Computed values

We ran r2SCAN+rVV10 on Li₃Sb(OH)₆Cl₂ (R-3m) and found that its shear modulus is 17 GPa and its Young's modulus is 44 GPa.

We ran r2SCAN+rVV10 on RaBi₂Te₄ (Pnma) and found that its shear modulus is 17 GPa and its Young's modulus is 45 GPa.

When MgRh₂IrGaGe (Pnma) is calculated with r²SCAN, the shear modulus is 69 GPa and the Young's modulus is 183 GPa.

We ran r²SCAN on Th₂Ta (I4/mcm) and found that its shear modulus is 17 GPa and its Young's modulus is 48 GPa.

When CaEr3Ir7Si7 (P4/nmm) is calculated with r²SCAN, the shear modulus is 96 GPa and the Young's modulus is 235 GPa.

We ran r²SCAN on orthorhombic barium orthosilicate (Pnma) and found that its shear modulus is 38 GPa and its Young's modulus is 98 GPa.

We ran r²SCAN on BaSr₄O₅ (R-3m) and found that its shear modulus is 46 GPa and its Young's modulus is 117 GPa.

We ran r2SCAN+U+rVV10 on Co₄(HPO₂Cl)(H₂PO₂)₃Cl₄·4H₂O (P1) and found that its shear modulus is 10 GPa and its Young's modulus is 25 GPa.

When In₇GeCAs₇S₃₂ (P1) is calculated with r²SCAN, the shear modulus is 12 GPa and the Young's modulus is 30 GPa.

When Sr₄Ag₇Se₈ (P3m1) is calculated with r²SCAN, the shear modulus is 15 GPa and the Young's modulus is 40 GPa.

We ran r²SCAN on CsSiTe2 (P42/nmc) and found that its shear modulus is 4 GPa and its Young's modulus is 9 GPa.

We ran r²SCAN on LaAcAl₂O₆ (Fm-3m) and found that its shear modulus is 139 GPa and its Young's modulus is 341 GPa.